Calculated properties

Formula & System & Theory & Remark & Result \\
\hline
the aqueous cleavage of the Si-N bond of Si(CH3)(OH)2-NHSiH3 (a cluster model of SiCN) by HF with H3O⁺ & 3 further explicit waters, etchant at 1 mol/L, its parts already together, associative path & PBE0-D3(BJ)/SMD//B3LYP-D4 & this method missed its lab check; in ωB97M-V/SMD it lies below a neighboring minimum, so is no barrier from that side & G(TS2) − G(separated reactants) for H transfer at 25 °C -2.5 kJ mol⁻¹; ΔG(isolated reactants → TS3) at 25 °C with Si-N bond breaking and H transfer in TS3 -1.0 kJ mol⁻¹ \\
Si–Br bond-breaking reaction of SiH3-Br with HF in water & with 3 extra explicit water molecules and 1 M etchant, via an associative route & ωB97M-V/C-PCM//B3LYP-D4 & this method missed its lab check; no saddle was found, so a constrained structure stands in for it & Gibbs free energy of TS2 (Si–Br bond cleavage) relative to the separated reactants at 25 °C 8.9 kJ mol⁻¹ \\
the aqueous cleavage of the Si-O bond of Si(OH)2-O in the ring Si(OH)2O(SiH2O) (a cluster model of strained SiO2) by water & 3 further explicit waters, in pure water, associative path & ωB97M-V/C-PCM//B3LYP-D4 & this method missed its lab check; in ωB97M-V/SMD it lies below a neighboring minimum, so is no barrier from that side & G(TS2) − G(separated reactants) for H transfer at 25 °C 17.0 kJ mol⁻¹ \\
breaking of the Si–N linkage by the HF2⁻ ion in water for hydrogen-rich nitride or polysilazane modeled as the SiH3-NHSiH3 cluster & with 3 extra explicit water molecules and 1 M etchant, via an associative route & PBE0-D3(BJ)/SMD//B3LYP-D4 & this method missed its lab check; no saddle was found, so a constrained structure stands in for it & Gibbs free energy of TS2 (Si–N bond cleavage) relative to the separated reactants at 25 °C 11.2 kJ mol⁻¹ \\
aqueous cleavage of the Si-N bond of Si(OH)3-NH2 (a cluster model of silicon nitride) by NH2OH (by its O) & with 3 extra explicit water molecules and 1 M etchant, via an associative route & ωB97M-V/SMD//B3LYP-D4 & this method missed its lab check; in ωB97M-V/SMD it lies below a neighboring minimum, so is no barrier from that side & G(TS2) − G(separated reactants) for H transfer at 25 °C 22.1 kJ mol⁻¹ \\
aqueous cleavage of the Ge-Ge bond of Ge(GeH3)(OH)2-GeH3 (a cluster model of germanium) by water (helped by F⁻) & with 3 extra water molecules treated explicitly, 1 mol L⁻¹ etchant, direct pathway involving no adduct & PBE0-D3(BJ)/SMD//B3LYP-D4 & this method missed its lab check; in ωB97M-V/SMD it lies below a neighboring minimum, so is no barrier from that side & G(TS2) − G(separated reactants) for H transfer at 25 °C 110.9 kJ mol⁻¹ \\
etch reaction of Si(SiH3)2(OH)-SiH3 with NH4⁺/F⁻ (silicon cluster model, Si-Si bond breaking, aqueous) & 3 more waters included explicitly, 1 mol dm⁻³ etchant with its components already associated, proceeds associatively & PBE0-D3(BJ)/SMD//B3LYP-D4 & this method missed its lab check; in ωB97M-V/SMD it lies below a neighboring minimum, so is no barrier from that side & ΔG(separated reactants → TS2) for Si–Si bond cleavage at 25 °C 68.8 kJ mol⁻¹; Gibbs energy ΔG of transition state 3 (hydrogen transfer step) with respect to infinitely separated reactants at 25 °C 64.2 kJ mol⁻¹ \\
ring opening of SiH2(SiH2)4 (an amorphous Si cluster model) by HF2⁻ in aqueous solution at the Si-Si bond of SiH2-SiH2 & with 3 extra explicit water molecules and 1 M etchant, via an associative route & ωB97M-V/C-PCM//B3LYP-D4 & this method missed its lab check; no saddle was found, so a constrained structure stands in for it; in ωB97M-V/SMD it lies below a neighboring minimum, so is no barrier from that side & ΔG(separated reactants → TS2) for Si–Si bond cleavage at 25 °C 78.5 kJ mol⁻¹ \\
combined attack of HF(aq) and H3O⁺(aq) that cleaves the Si–N bond in silicon nitride modeled as the cluster Si(OH)3-NHSiF3 & 3 more waters included explicitly, 1 mol dm⁻³ etchant with its components already associated, proceeds associatively & PBE0-D3(BJ)/SMD//B3LYP-D4 & this method missed its lab check; in ωB97M-V/SMD it lies below a neighboring minimum, so is no barrier from that side & G(TS2) − G(separated reactants) for H transfer at 25 °C 31.5 kJ mol⁻¹ \\
the aqueous cleavage of the Si-N bond of Si(NHSiH3)3-NH2 (a cluster model of silicon nitride) by water (helped by F⁻) & 3 further explicit waters, etchant at 1 mol/L, associative path & r²SCAN-D4/SMD//B3LYP-D4 & this method missed its lab check; in ωB97M-V/SMD it lies below a neighboring minimum, so is no barrier from that side & Gibbs free energy of TS2 (Si–N bond cleavage) relative to the separated reactants at 25 °C 4.8 kJ mol⁻¹ \\
the aqueous cleavage of the Si-N bond of Si(NHSiH3)2(OH)-NHSiH3 (a cluster model of silicon nitride) by water (helped by HF) & 3 further explicit waters, etchant at 1 mol/L, associative path & r²SCAN-D4/SMD//B3LYP-D4 & this method missed its lab check; in ωB97M-V/SMD it lies below a neighboring minimum, so is no barrier from that side & Gibbs free energy of TS2 (Si–N bond cleavage with H transfer) relative to the separated reactants at 25 °C 37.9 kJ mol⁻¹ \\
cleavage of the Si–O bond in Si(CH3)(OH)2-OH, a molecular model of low-k organosilicate glass, by aqueous HF & with 3 extra explicit water molecules and 1 M etchant, via an associative route & ωB97M-V/C-PCM//B3LYP-D4 & this method missed its lab check; in ωB97M-V/SMD it lies below a neighboring minimum, so is no barrier from that side & ΔG‡ of TS2 (2 H transfers) measured from the separated reactants at 25 °C 68.3 kJ mol⁻¹; Gibbs free energy of TS3 (Si-O bond cleavage) relative to the separated reactants at 25 °C 24.4 kJ mol⁻¹ \\
attack of HF(aq) that breaks the Si–N bond of Si(NH2)(OH)2-NHSiH3 (a cluster representing silicon nitride) & with 3 extra explicit water molecules and 1 M etchant, via an associative route & PBE0-D3(BJ)/SMD//B3LYP-D4 & this method missed its lab check; in ωB97M-V/SMD it lies below a neighboring minimum, so is no barrier from that side & G(TS2) − G(separated reactants) for H transfer at 25 °C 7.5 kJ mol⁻¹; ΔG(TS3, 2 H transfers) vs. separated reactants at 25 °C 8.5 kJ mol⁻¹ \\
aqueous cleavage of the Si-Si bond of Si(BH3⁻)(SiH3)(OH)-SiH3 (a cluster model of silicon with boron) by HF & with 3 extra water molecules treated explicitly, 1 mol L⁻¹ etchant, direct pathway involving no adduct & ωB97M-V/SMD//B3LYP-D4 & this method missed its lab check; in ωB97M-V/SMD it lies below a neighboring minimum, so is no barrier from that side & ΔG‡ of TS2 (2 H transfers) measured from the separated reactants at 25 °C 59.3 kJ mol⁻¹ \\
Si–N bond rupture in the Si(OSiH3)(NH2)2-NHSiH3 cluster model of silicon oxynitride on acid hydrolysis by H3O⁺ in aqueous medium & with 3 extra explicit water molecules and 1 M etchant, via an associative route & ωB97M-V/C-PCM//B3LYP-D4 & this method missed its lab check; in ωB97M-V/SMD it lies below a neighboring minimum, so is no barrier from that side & G(TS2) − G(separated reactants) for H transfer at 25 °C -3.3 kJ mol⁻¹; ΔG(TS3, 2 H transfers) vs. separated reactants at 25 °C -0.3 kJ mol⁻¹ \\
aqueous cleavage of the Ga-O bond of Ga(OH)2(H2O)-OZn(OH)(H2O)2 (a cluster model of an oxide of In, Ga, Zn or Sn, such as IGZO or ITO) by oxalic acid & pathway with the entering group first bound to the metal, at 1 M etchant with 3 more explicit waters & LC-ωPBE-D3(BJ)/SMD//B3LYP-D4 & this method missed its lab check; no saddle was found, so a constrained structure stands in for it; includes the metal's uptake of water; the metal may hold too few waters; forms with a further bridge, which can be much lower, were left out & Gibbs free energy of TS2 (Ga–O bond formation) relative to the separated reactants at 25 °C -37.0 kJ mol⁻¹; G_rel of the 4th TS (Ga–O bond-breaking step, 25 °C, separated reactants as reference) -25.8 kJ mol⁻¹ \\
cleavage of the Si–Si bond in the Si cluster model SiF3-SiH3 by aqueous OH⁻ & with 3 extra explicit water molecules and 1 M etchant, via an associative route & ωB97M-V/C-PCM//B3LYP-D4 & this method missed its lab check; in ωB97M-V/SMD it lies below a neighboring minimum, so is no barrier from that side & ΔG‡ of TS2 (2 H transfers) measured from the separated reactants at 25 °C 10.4 kJ mol⁻¹ \\
Si–N bond-breaking step in wet etching of silicon nitride by aqueous HF in the presence of H3O⁺ (SiF-NH at one corner of a Si4(NH)6 cage cluster, H at the others) & 3 more waters included explicitly, 1 mol dm⁻³ etchant with its components already associated, proceeds associatively & r²SCAN-D4/SMD//B3LYP-D4 & this method missed its lab check; in ωB97M-V/SMD it lies below a neighboring minimum, so is no barrier from that side & Gibbs free energy of TS2 (Si–N bond cleavage) relative to the separated reactants at 25 °C -82.8 kJ mol⁻¹ \\
Si(OH)F-Si bond cleavage on model Si(100) (edge of a Si10 cage, H caps, etchant: F⁻, solvent: water) & with 3 extra explicit water molecules and 1 M etchant, via an associative route & PBE0-D3(BJ)/SMD//B3LYP-D4 & this method missed its lab check; no saddle was found, so a constrained structure stands in for it & ΔG(separated reactants → TS2) for Si–Si bond cleavage at 25 °C 29.2 kJ mol⁻¹ \\
the aqueous cleavage of the Nb-N bond of NbO(OH)2-NHNbO(OH)2 (a cluster model of the oxidised surface of a nitride of Nb) by H2O2 (keeping its O-O bond) & 3 further explicit waters, etchant at 1 mol/L, a path on which the metal first binds the new group & PBE0-D3(BJ)/SMD//B3LYP-D4 & this method missed its lab check; in ωB97M-V/SMD it lies below a neighboring minimum, so is no barrier from that side; includes the metal's uptake of water; the metal may hold too few waters; forms with a further bridge, which can be much lower, were left out & G(TS2) − G(separated reactants) for H transfer at 25 °C -39.0 kJ mol⁻¹ \\
the aqueous cleavage of the Si-Si bond of SiF-Si at a corner of a ten-atom cage cut from silicon and capped with H, as on a (111) face (a cluster model of silicon) by HF & 3 further explicit waters, etchant at 1 mol/L, associative path & r²SCAN-D4/SMD//B3LYP-D4 & this method missed its lab check; no saddle was found, so a constrained structure stands in for it & ΔG(separated reactants → TS2) for Si–Si bond cleavage at 25 °C 95.7 kJ mol⁻¹ \\
solution-phase oxidation by HO2⁻ of the Si–Si linkage in Si(SiH3)2(OH)–SiH3 (a cluster mimicking silicon, with water as solvent) & 1 further explicit water, etchant at 1 mol/L, multistep oxidation & ωB97M-V/C-PCM//B3LYP-D4 & this method missed its lab check; the vibrations don't confirm a saddle; with so few waters the separated reactants lie too high, so the etchant seems too reactive & ΔG‡ of TS2 for Si–O formation with Si–Si cleavage, O–O cleavage and H transfer at 25 °C, measured from the separated reactants -16.9 kJ mol⁻¹ \\
aqueous-phase acidic hydrolysis of the silicon–nitrogen bond by H3O⁺ in silicon nitride modeled as the Si(NHSiH3)F2-NHSiH3 cluster & with 3 extra explicit water molecules and 1 M etchant, via an associative route & ωB97M-V/C-PCM//B3LYP-D4 & this method missed its lab check; in ωB97M-V/SMD it lies below a neighboring minimum, so is no barrier from that side & G(TS2) − G(separated reactants) for H transfer at 25 °C 20.0 kJ mol⁻¹ \\
the aqueous cleavage of the Zn-O bond of Zn(OH)(H2O)2-OZn(OH)(H2O)2 (a cluster model of an oxide of In, Ga, Zn or Sn, such as IGZO or ITO) by H2PO4⁻ & 3 further explicit waters, etchant at 1 mol/L, a path on which the metal first binds the new group & ωB97M-V/SMD//B3LYP-D4 & this method missed its lab check; no saddle was found, so a constrained structure stands in for it; includes the metal's uptake of water; the metal may hold too few waters; forms with a further bridge, which can be much lower, were left out & Gibbs free energy of TS2 (Zn–O bond formation) relative to the separated reactants at 25 °C -19.7 kJ mol⁻¹ \\
Si–O bond cleavage in Si(OSiH3)3-OSiH3 (a cluster model of SiO2) by HF together with H3O⁺ in aqueous solution & 3 more waters included explicitly, 1 mol dm⁻³ etchant with its components already associated, proceeds associatively & ωB97M-V/SMD//B3LYP-D4 & this method missed its lab check; in ωB97M-V/SMD it lies below a neighboring minimum, so is no barrier from that side & G(TS2) − G(separated reactants) for H transfer at 25 °C 63.7 kJ mol⁻¹; Gibbs free energy of TS3 (Si-O bond cleavage) relative to the separated reactants at 25 °C 55.8 kJ mol⁻¹ \\
HF-induced splitting of Si(OSiH3)(OH)2-OSiH3 (SiO2 model cluster) at its Si–O bond under aqueous conditions & with 3 extra explicit water molecules and 1 M etchant, via an associative route & ωB97M-V/SMD//B3LYP-D4 & this method missed its lab check; in ωB97M-V/SMD it lies below a neighboring minimum, so is no barrier from that side & G(TS2) − G(separated reactants) for H transfer at 25 °C 43.2 kJ mol⁻¹ \\
V–O bond cleavage in VO(OH)2-OVO(OH)2 (a cluster model of V2O5) by F⁻ in aqueous solution & pathway with the entering group first bound to the metal, at 1 M etchant with 3 more explicit waters & PBE0-D3(BJ)/SMD//B3LYP-D4 & this method missed its lab check; in ωB97M-V/SMD it lies below a neighboring minimum, so is no barrier from that side; includes the metal's uptake of water; the metal may hold too few waters; forms with a further bridge, which can be much lower, were left out & ΔG‡ of TS2 (2 H transfers) measured from the separated reactants at 25 °C -4.5 kJ mol⁻¹ \\
the aqueous cleavage of the Si-N bond of Si(NHSiH3)2(OH)-NHSiH3 (a cluster model of silicon nitride) by water (helped by ethylenediamine) & 3 further explicit waters, etchant at 1 mol/L, associative path & ωB97M-V/C-PCM//B3LYP-D4 & this method missed its lab check; in ωB97M-V/SMD it lies below a neighboring minimum, so is no barrier from that side & G(TS2) − G(separated reactants) for H transfer at 25 °C 59.0 kJ mol⁻¹; G_rel of the 4th TS (Si–N bond-breaking step, 25 °C, separated reactants as reference) 27.0 kJ mol⁻¹ \\
the aqueous cleavage of the Si-O bond of Si(OSiH3)3-OSiH3 (a cluster model of SiO2) by HF & 3 further explicit waters, etchant at 1 mol/L, associative path & PBE0-D3(BJ)/SMD//B3LYP-D4 & this method missed its lab check; in ωB97M-V/SMD it lies below a neighboring minimum, so is no barrier from that side & G(TS2) − G(separated reactants) for H transfer at 25 °C 55.4 kJ mol⁻¹; Gibbs free energy of TS3 (Si-O bond cleavage) relative to the separated reactants at 25 °C 59.5 kJ mol⁻¹ \\
the aqueous cleavage of the Ga-P bond of Ga(OH)2(H2O)-PH2 (a cluster model of GaP) by water & 6 further explicit waters, in pure water, hydrolysis & PBE0-D3(BJ)/SMD//B3LYP-D4 & this method missed its lab check; in ωB97M-V/SMD it lies below a neighboring minimum, so is no barrier from that side; includes the metal's uptake of water; the metal may hold too few waters & Gibbs free energy of TS2 (Ga–P bond cleavage) relative to the separated reactants at 25 °C 6.5 kJ mol⁻¹ \\
H3O⁺-assisted hydrolysis of Ga(OH)2(H2O)–AsH2 (a cluster mimicking GaAs) at the Ga–As bond in water & 4 more waters included explicitly, 1 mol dm⁻³ etchant, proceeds by hydrolysis & LC-ωPBE-D3(BJ)/SMD//B3LYP-D4 & this method missed its lab check; no saddle was found, so a constrained structure stands in for it; in ωB97M-V/SMD it lies below a neighboring minimum, so is no barrier from that side; includes the metal's uptake of water; the metal may hold too few waters & Gibbs free energy of TS2 (Ga–As bond cleavage) relative to the separated reactants at 25 °C 0.8 kJ mol⁻¹ \\
HF-induced splitting of Si(NH2)3-NHSi(CH3)3 (SiCN model cluster) at its Si–N bond under aqueous conditions & with 3 extra explicit water molecules and 1 M etchant, via an associative route & PBE0-D3(BJ)/SMD//B3LYP-D4 & this method missed its lab check; in ωB97M-V/SMD it lies below a neighboring minimum, so is no barrier from that side & G(TS2) − G(separated reactants) for H transfer at 25 °C -19.5 kJ mol⁻¹ \\